First-principles data

* the aqueous equilibrium [Sb(OH)3] + C3H4O4 ⇌ [Sb(C3H2O4)(OH)(H2O)] + H2O, ligand, in any protonation state: malonate: LC-ωPBE-D3(BJ)/SMD//B3LYP-D4 with no outer waters (remark: not checked against measurements, and ωB97M-V/SMD's mean absolute error on binding constants is 8.1 log units) common logarithm of the reaction equilibrium constant at 25 °C 0.5
* B1-phase GaN with Zn occupying 16.7% and Nb occupying 8.33% of cation sites, stress-free, one quasi-random Ga36Zn8Nb4N48 cell: r²SCAN+rVV10 (remark: the same calculation in HSE06 missed its lab check) theoretical E_gap (counting any defect levels) 1.51 eV
* CsCl-type AlNi, Mg_Ni: RPBE (remark: not checked against measurements) relaxation volume 9.9 Å³, slope of the defect formation energy versus biaxial strain in the (001) plane (tensile positive) -63 meV/%, formation energy change per unit tensile strain under [100] uniaxial stress -19 meV/%
* Ti:Hf0.5Zr0.5O2 in the antipolar Pbca phase, 6.25 cation% Ti, clamped to the polar phase's (111) plane at -1% biaxial strain, in its own lowest orientation, one quasi-random Hf15Zr15Ti2O64 cell: DFT-LDA (remark: not checked against measurements) energy above the polar Pca2_1 film -18.0 meV per formula unit
* outward diffusion of N at the Al-terminated RuAl(100) surface, 1.4 N atoms/nm², from its most stable site up to 2.15 Å deep to that on the surface: BEEF-vdW + harmonic transition-state theory on rescaled rev-vdW-DF2 geometries and vibrations (remark: not checked against measurements) rate constant at 200 °C expressed as log₁₀(k/s⁻¹) 4.4, rate constant at 300 °C expressed as log₁₀(k/s⁻¹) 6.0, rate constant at 400 °C expressed as log₁₀(k/s⁻¹) 7.1
* Al_Ru defect 4.2 Å below the Ru(0001) surface: r²SCAN+rVV10 on rescaled rev-vdW-DF2 geometries (remark: the same calculation in rev-vdW-DF2 missed its lab check on pure metals) substitutional energy of Al at the Ru site (μ_Al and μ_Ru from the pure solids) -0.65 eV
* 5-atom rhenium nucleus on the clean α-Al2O3(0001) surface, lowest flat-lying form: r²SCAN+rVV10 (remark: the flat form isn't level) shortest Re-Re bond length in the cluster 2.23 angstrom, shortest interatomic distance to O in the surface 2.04 angstrom, net Bader charge of the cluster -0.11 e, Σm_Hirshfeld over the cluster atoms (spin only) 1.1 μ_B, cluster–support adhesion energy, E_adh (gas-phase cluster fixed in the adsorbed geometry as reference, positive for binding) 8.42 eV
* polar orthorhombic Hf0.5Zr0.5O2 (space group 29) with cation-site Mn at 6.25% and compensating O vacancies on 3.12% of the O sublattice, stress-free, one quasi-random Hf15Zr15Mn2O62 cell, single domain, axis 1 the long one and 3 along the polarization as counted from fluorite: r2SCAN meta-GGA (remark: not checked against measurements) piezoelectric tensor component d33 -1.0 pm/V, piezoelectric tensor component d31 -3.0 pm/V, piezoelectric tensor component d32 -2.7 pm/V, piezoelectric tensor component d15 -2.9 pm/V, piezoelectric tensor component d24 7.5 pm/V, clamped-film piezoelectric coefficient d33,f along c -2.72 pm/V
* the sublimation Ta2I10(s) → Ta2I10(g), molecular crystal, space group P-1, 1 formula unit per primitive cell, hypothetical packing copied from the Nb analogue: rev-vdW-DF2 (remark: this method missed its lab check on differences between like compounds) zero-point energy contribution to the sublimation enthalpy -1.6 kJ mol⁻¹
* solid Zn(C13H30N3S)2 (C13H30N3S has SMILES CC(C)(C)N=S(C)(=NC(C)(C)C)[N-]C(C)(C)C), molecular crystal, space group C2/c, 2 formula units per primitive cell, an ordered model of a disordered crystal: r²SCAN+rVV10//rev-vdW-DF2 (remark: the same calculation in rev-vdW-DF2 missed its lab check on differences between like compounds) magnitude of the static lattice energy (vibrations neglected) 162.3 kJ mol⁻¹, subl. enthalpy (298 K, ΔE_static − 2RT approximation) 157.3 kJ mol⁻¹
* aqueous conversion of [Ce(O2)(H2O)6]²⁺ (distorted dodecahedral, singlet, ligand bound by 2 O) to [Ce(O2)(H2O)7]²⁺ (tricapped trigonal prismatic, singlet, ligand bound by 2 O), balanced by liquid water; ligand, in any protonation state: peroxide: r²SCAN-D4/SMD//B3LYP-D4 with no outer waters (remark: not checked against measurements; a structure keeps a stray imaginary mode) standard Gibbs energy change at 25 °C 1.6 kJ mol⁻¹
* Cu2O(100) with 5.6 bridging OH per nm² (a model of copper's native oxide), reaction O-H* + HfCl4 → O-HfCl3* + HCl at a full inhibitor layer of butylphosphonic acid (bound by BuPO3H2 + OH* → PC4H10O3* + H2O; 5.6 per nm²), less one molecule per cell,, 1.43 nm² cell, gas at 10 Pa: transition-state theory on optB88-vdW//r²SCAN+rVV10 (remark: not checked against measurements; from a constrained structure, not a true saddle; the reference layer relaxed to a lower form; the true top may be higher; with estimated vibrations) log₁₀ of the net reaction rate per surface site (s⁻¹) at 150 °C, side reactions ignored -11.1, log₁₀ of the net reaction rate per surface site (s⁻¹) at 250 °C, side reactions ignored -9.0, log₁₀ of the net reaction rate per surface site (s⁻¹) at 350 °C, side reactions ignored -7.5
* non-crystalline In–Ga–Zn oxide with [In]:[Ga]:[Zn] = 1:2:1, Ga atom (bonded to 4 O; 3.46 Å from the defect) at an O vacancy holding two H (charge 0; as two H on metals; the missing O was bonded to 1 In, 2 Ga and 1 Zn; nearest metals Ga at 1.8 Å, Ga at 2.1 Å, In at 2.1 Å, Zn at 2.6 Å and Zn at 3.6 Å): r2SCAN meta-GGA (remark: not checked against measurements; a learned potential made the glass; with the core hole its sign may differ) initial-state Ga 1s binding energy relative to the average for gallium in the defect-free film -0.06 eV, initial-state Ga 1s core-level binding energy shift relative to the same atom in the defect-free structure 0.05 eV
* transition state of the gas-phase reaction Hf(MeCp)2(CH3)2 + Si(OH)(NH2)3 → Hf(OSi(NH2)3)(MeCp)(CH3)2 + MeCpH, singlet path; second reactant: a molecular model of a silanol on nitride; surface modeled: silicon nitride; MeCpH: 1-methylcyclopentadiene: ωB97X-D3(BJ) absolute value of the imaginary frequency 1305 cm⁻¹, overall charge on the first reactant's atoms by Hirshfeld (stockholder) partitioning -0.02 e
* amorphous indium gallium oxide with an atomic In:Ga ratio of 1:2, In atom (bonded to 6 O; 2.68 Å from the defect) at interstitial H (charge +1; as a hydroxyl; nearest metals Ga at 2.4 Å, In at 2.5 Å, Ga at 2.6 Å, In at 2.7 Å and Ga at 2.8 Å): r2SCAN meta-GGA (remark: not checked against measurements; a learned potential made the glass; without the cell's charged background, about 0.2 eV higher per unit of positive charge; with the core hole its sign may differ) initial-state In 1s binding energy relative to the average for indium in the defect-free film -0.42 eV, initial-state In 1s core-level binding energy shift relative to the same atom in the defect-free structure 0.17 eV
* gas-phase reaction ZrCl3(NMe2) → ZrHCl3 + MeN=CH2: PBE0-D3(BJ) size of the imaginary frequency along the reaction coordinate at the transition state 213 cm⁻¹, d(C-H) of the breaking bond in the transition state 2.040 angstrom, d(Zr-N) of the breaking bond in the transition state 2.338 angstrom, r‡(Zr···H), forming 1.883 angstrom
* gaseous VI3⁻, quartet, anion of: vanadium triiodide: ωB97X-D3(BJ) zero-point vibrational energy 0.052 eV
* pristine β-Si3N4(0001), C atom (bonded to H and 2 C, and to Si of the surface; C-C 1.47 to 1.57 Å, C-surface Si 1.95 Å) of intact adsorbed aniline, coverage 0.67 per nm²: r²SCAN ΔSCF on r²SCAN+rVV10 geometries (remark: its lab check passed, but had no case like this; the surface is metastable, as it has a lower form) BE(C 1s) relative to E_vac of the surface prior to adsorption (single-line experimental calibration) 290.30 eV
* single gas-phase pair of neutral F and S atoms, lowest electronic state found, head-on collision, by centre-of-mass energy: scalar-relativistic LDA (remark: not checked against measurements) distance of closest approach r_0 at E = 1000 eV 0.3422 angstrom, distance of closest approach r_0 at E = 3000 eV 0.2099 angstrom
* CoSi2 in Fm-3m, #225, (311) surface plane, outer planes as cut: Co/Si/Si/Co at depths of 0.0/0.4/1.2/1.6 Å: RPBE//rev-vdW-DF2 (remark: not checked against measurements) electron work function 3.96 eV; vs measured: CoSi2 (Fm-3m): work function = 4.4 eV
* antipolar orthorhombic (Pbca) ZrO2 with Y on 12.5% of the cation sites and compensating vacancies on 3.12% of the O sites, with the dopants clustered on neighbouring sites, stress-free, Zr28Y4O62 cell: r2SCAN meta-GGA (remark: not checked against measurements) theoretical E_gap (counting any defect levels) 4.21 eV
* the gas-phase dissociative ionization e⁻ + Ge(OMe)2 → Ge(OMe) + OCH3⁺ (rearranged) + 2 e⁻: r²SCAN-D4//ωB97X-D3(BJ) (remark: not checked against measurements) reaction threshold energy from thermochemistry at 0 K 11.22 eV
* c-BN, Ti_B: r²SCAN with HSE06 band edges (remark: such peaks were too low in GaN; this method missed its lab check on levels) E_em (radiative h⁺ capture, initial charge 0) 3.14 eV
* tetragonal BaO3Ti, Ge_Ba: r2SCAN meta-GGA (remark: the perfect host is probably unstable at 0 K) number of unpaired electrons (q = +2) 0.0, number of unpaired electrons (q = +1) 1, number of unpaired electrons (q = 0) 0.0, m_loc(Ge), q = +1, PAW-sphere projection 0.36 μ_B